Calculated properties

Crystal	Symmetry	Case	expt.	Functional	Remark	Result
Pt4Si	Pmma	-	-	r2SCAN meta-GGA	-	ΔH_f -0.48 eV/atom
ScInSb2	Pc	no spin	-	r2SCAN+rVV10	-	V/N 29.4 Å³ per atom
Bi3S5	P-1	-	-	r2SCAN+rVV10	-	calculated band-gap energy 1.27 eV
TiInC	P4/mmm	-	-	r2SCAN meta-GGA	-	ΔH_f -0.09 eV/atom
InSn3Sb(10-11) slab	R3m	-	-	r2SCAN+rVV10	-	surface energy per unit area 0.74 J m⁻²
Al3VO7	R3m	-	-	r2SCAN meta-GGA	-	optical dielectric constant calculated with r2SCAN 3.40
pyrite-type FeSe2(111) slab	-	spin-paired calculation	-	r2SCAN+rVV10	-	surface energy per unit area 1.48 J m⁻²
Ta2BeC	P6_3/mmc	-	-	r2SCAN meta-GGA	-	crystallographic density D_x 12.19 g/cc; energy relative to competing phases 225 meV/atom; cohesive energy E_c 7.17 eV/atom; Fermi-level density of states 0.23 per eV per atom
Fe6SiB(011) slab	P2_1/m	-	-	r2SCAN meta-GGA	-	surface energy per unit area 2.14 J m⁻²
Mg3VO4	P2/c	-	-	r2SCAN+U	-	G 127 GPa; tensile modulus 306 GPa
Be23Si5N22	Pmm2	-	-	r2SCAN meta-GGA	-	G 201 GPa; tensile modulus 470 GPa
3C-SiC(100) slab	F-43m	-	SiC (hexagonal, P63mc): mean surface energy 3 J/m²	r2SCAN meta-GGA	may be polar	surface energy per unit area 3.57 J m⁻²
Mn2MoSi	Fm-3m	-	-	r2SCAN meta-GGA	-	ΔH_f -0.12 eV/atom
LaYO3	R-3	-	-	r2SCAN meta-GGA	-	crystallographic density D_x 5.71 g/cc; energy relative to competing phases 58 meV/atom; cohesive energy E_c 7.03 eV/atom
Ga4O5	C2/c	-	-	r2SCAN meta-GGA	-	net magnetization 0.00 μB per atom
Pb9Ti5O28	Cmmm	-	-	r2SCAN+U+rVV10	-	net magnetization 0.00 μB per atom